TiCoGe2 (Pbam), (001) surface / DFT (r2SCAN) / O adsorption energy (r2SCAN) -2.01 eV / N adsorption energy (r2SCAN) -1.51 eV / r2SCAN adsorption energy of N relative to that of O 0.50 eV
triclinic IrAgO3(001) surface (P-1), slab: large / DFT (r2SCAN) / O adsorption energy (r2SCAN) 3.71 eV / ΔE_OOH* (r2SCAN) 4.25 eV / ΔE(O*) − ΔE(OOH*) computed with r2SCAN -0.54 eV